Simulation summary

Compound & Symmetry & System & Method & Remark & Result \\
\hline
V_O–H complex with a single H in low-density a-InGaZnO4 (density 5.53 g/cm³) & - & charge -1, with H bonded to Ga at 1.63 Å, In at 1.90 Å, and 2.64 Å from the nearest O & r2SCAN & a learned potential made the glass; this method's wavenumbers just missed their lab check & highest harmonic wavenumber of H 1835 cm-1; Bader charge of H -0.45 e \\
surface reaction CH2C(O)O_ads → CHC(O)O_ads + H_ads on single-crystal Mo(110) & - & - & RPBE//rev-vdW-DF2 & not checked against measurements & reaction energy relative to isolated adsorbed species, without coadsorbate interactions -0.13 eV \\
a-Ta2O5 & - & one H2O molecule, at one cell's lowest site, centred 2.3 Å from the nearest atom of the undisturbed glass, closest contact H to O 1.75 Å, at rest & r2SCAN+rVV10 & a learned potential made the glass; for the intact gas, which may also react with the glass & guest harm. vib. freq. (highest, glass fixed) 3390 cm-1; 2nd highest harmonic vibrational wavenumber of the guest in the rigid glass 3280 cm-1; harmonic wavenumber ν̃ of the 3rd highest guest mode in a rigid glass matrix 1580 cm-1; 4th highest guest harmonic frequency in the frozen-host approximation 880 cm-1; 5th highest guest harmonic frequency in the frozen-host approximation 730 cm-1; 6th highest guest harmonic frequency in the frozen-host approximation 560 cm-1 \\
tetragonal (P42/nmc) ZrO2 with Mg on 3.12% of the cation sites and compensating vacancies on 1.56% of the O sites & - & clamped to the polar phase's (001) plane at -1% biaxial strain, in its own lowest orientation, one quasi-random Zr31MgO63 cell & PBEsol & not checked against measurements & mean high-frequency relative permittivity 5.49 \\
the reaction Ru(C6H6)(chd)* → Ru(cyclo[CCHCHCHCHCH])(chd)* + H* on Ru(10-11) & - & chd: 1,3-cyclohexadiene & harmonic transition-state theory on rev-vdW-DF2 & this method missed its lab check on barriers & log10 of the forward rate coefficient in s⁻¹ at 200 °C 9.6; log10 of the forward rate coefficient in s⁻¹ at 300 °C 10.3; log10 of the forward rate coefficient in s⁻¹ at 400 °C 10.8; lg(k_rev/s⁻¹) at 300 °C, site-normalised, unit coverages -18.3; log₁₀ of the surface reaction probability per collision from the gas phase at 300 °C 0.0 \\
one excess Mg atom in methyl-terminated silicate glass (SiCOH) having 2 methyl groups per 3 Si atoms & - & charge +2, Fermi level at mid-gap, mean over cells' lowest sites & DD-PBE0 on r2SCAN geometries & not checked against measurements; the glass is a bond-switching model & solution energy with a gas-phase Mg atom as reference -2.21 eV \\
the reaction CH3NH2* → CH2NH2* + H* on Si-terminated CoSi2(111) & - & - & r2SCAN+rVV10//rev-vdW-DF2 & not checked against measurements & reaction energy relative to isolated adsorbed species, without coadsorbate interactions 0.39 eV \\
hexagonal silicon carbide & P63mc, hexagonal & V_Si at the Si core of the basal-plane 90° Shockley partial, 4H polytype, Burgers vector 1/3⟨1-100⟩, line along ⟨11-20⟩, glide plane (0001), core structure: glide set, with the double-period reconstruction, one defect per 12.3 Å of line & r2SCAN & this method missed its lab check in Si; a neighbour fills the vacancy at the core or in the bulk & Eb to the dislocation (q = +1, Eb > 0 attractive) 3.47 eV; Eb to the dislocation (q = +2, Eb > 0 attractive) 3.32 eV; Eb to the dislocation (q = 0, Eb > 0 attractive) 4.00 eV; Eb to the dislocation (q = -1, Eb > 0 attractive) 3.55 eV; Eb to the dislocation (q = -2, Eb > 0 attractive) 3.49 eV \\
CH3C(CH3)NCCHN(a) → CH3C(CH2)NCCHN(a) + H(a) on CoAl(110)-Al/Co & - & - & harmonic transition-state theory on r2SCAN+rVV10//rev-vdW-DF2 & the same calculation in rev-vdW-DF2 missed its lab check on barriers; the energy of spin polarization is rev-vdW-DF2's; the slab's lower magnetic state isn't used & log10 of the forward rate coefficient in s⁻¹ at 200 °C 5.6; log10 of the forward rate coefficient in s⁻¹ at 300 °C 6.9; log10 of the forward rate coefficient in s⁻¹ at 400 °C 7.7 \\
aqueous reaction Si(NH2)3-NHSiH3 + HF + HCl (Si–N cleavage, silicon nitride cluster model) & - & 3 further explicit waters, etchant at 1 mol/L, its parts already together, associative path & ωB97M-V/SMD//B3LYP-D4 & this method missed its lab check & electronic energy of the exit-channel complex relative to the separated-reactant asymptote -239.7 kJ/mol \\
interstitial N at the coincidence interface of Pnma NiSi(010) with two sheets of graphene & - & one solute atom per 1.13 nm², matched at 4:21 surface cells, rotated by 12.6°, graphene strained by 2.4% and 1% & RPBE+D4 & the same calculation in r2SCAN missed its lab check; an idealized interface, with no sites tried inside the graphene & free-surface minus interface segregation energy per solute atom (Rice-Wang, negative = embrittling), with the solute on the NiSi fracture surface 0.06 eV \\
diamond cubic silicon & - & H interstitial defect (H_i), charge +1, no free-carrier scattering, 1e20 defects/cm³ & r2SCAN + T-matrix and Boltzmann transport & this method missed its lab check on dopants that give free carriers; rough, as an atom is too loosely held to be harmonic & κ_lat(200 K) 209 W/(m·K); κ_lat(400 K) 91.5 W/(m·K); κ_lat(600 K) 59.0 W/(m·K) \\
clean (10-10) facet of GaN & - & etch step *NH + HBr(g) → Br (on 1 Ga) + *NH-H (HBr splitting its H-Br bond; once the site has reacted with 1 HBr), 0.99 nm² cell & HSE06-D3(BJ)//r2SCAN+rVV10 & not checked against measurements & binding energy of the reactant to the surface (negative if bound) -0.59 eV; reaction energy ΔEr (product relative to isolated reactants) -1.86 eV \\
C2H4 adsorbate on the clean (111) surface of iridium & - & coverage 0.98 per nm², intact & r2SCAN+rVV10 & - & d_min(C_ads-Ir_surf) 2.13 angstrom; largest change in C-C bond length on adsorption 0.168 angstrom; largest C-H bond length change, adsorbed minus free molecule 0.008 angstrom \\
pair of neutral Mg and Sn atoms in vacuum & - & lowest electronic state found, classical scattering by the repulsive part of the potential, by centre-of-mass energy & scalar-relativistic CCSD(T) & not checked against measurements & momentum-transport cross section for collisions at 100 eV 3.77 Å² \\
perovskite LaAlO3 & - & (001) film at -1% biaxial strain, space group I4/mcm, pseudocubic axes a ≤ b & r2SCAN+rVV10 & this method missed its lab check; r2SCAN+rVV10 missed a lab check of how strain shifts anatase's soft mode & soft-mode frequency along the a axis 185 cm-1; frequency of the soft mode polarized along b 185 cm-1; soft phonon frequency for polarization along c 186 cm-1; soft-mode fraction of the ionic dielectric tensor component ε_ion,aa 0.78; relative weight of the soft mode in the phonon part of the permittivity (E ∥ b) 0.78; relative contribution of the soft mode to the lattice dielectric constant along c 0.78 \\